Calculated properties

* clean AlN(10-10), Cl atom (in Cl4Ta; bonded to Ta) of reacted TaCl5 (split into Cl4Ta (on Al and N) and Cl (on Al)), θ = 1.08 nm⁻²: r²SCAN on r²SCAN+rVV10 geometries (remark: other products may be lower) ground-state q_Bader(Cl) -0.55 e, Q_Bader of Cl (final state, incl. core-hole charge) 0.10 e, number of electrons gained by the adsorbate on core-hole formation from Bader analysis, which overestimates the charge transfer 0.37
* OH-terminated m-ZrO2(-111) (4.5 bridging OH nm⁻²), Cl atom (bonded to Si; one of 3 alike) of intact adsorbed Si2Cl6, θ = 0.75 nm⁻²: r²SCAN on r²SCAN+rVV10 geometries (remark: partly dissociated, with a bond stretched by over 18%; a bond of the surface opens) ground-state q_Bader(Cl) -0.73 e, Q_Bader of Cl (final state, incl. core-hole charge) 0.02 e, number of electrons gained by the adsorbate on core-hole formation from Bader analysis, which overestimates the charge transfer 0.14, spread of the Cl 2p3/2 initial-state shifts across like atoms (highest minus lowest) 0.26 eV